DFT results

Crystal & Functional & Remark & Result \\
\hline
Cl–H bond cleavage (HCl* → Cl* + H*) on Si-terminated C49-TiSi₂(021) in the a < c < b axis setting & harmonic transition-state theory on rev-vdW-DF2 & this method missed its lab check on barriers & log10 of the rate constant of the forward reaction in s⁻¹ at 200 °C 11.8; log10 of the rate constant of the forward reaction in s⁻¹ at 300 °C 11.7; log10 of the rate constant of the forward reaction in s⁻¹ at 400 °C 11.7; log10(k_rev/s⁻¹) at 300 °C, per site at unit coverages -1.3; log10 of the reactive sticking coefficient at 300 °C -0.6 \\
reaction Ru(cyclo[C(CH(CH2)(CH3))CHCHC(CH3)CHCH])* → Ru* + cyclo[C(CH(CH2)(CH3))CHCHC(CH3)CHCH]* on Ru(10-15) & harmonic transition-state theory on rev-vdW-DF2 & this method missed its lab check on barriers; the barrier may be far too high, as the path may not begin at the reactant's lowest pose & log10 of the rate constant of the forward reaction in s⁻¹ at 200 °C 4.2; log10 of the rate constant of the forward reaction in s⁻¹ at 300 °C 5.9; log10 of the rate constant of the forward reaction in s⁻¹ at 400 °C 7.0; log10(k_rev/s⁻¹) at 300 °C, per site at unit coverages 7.1 \\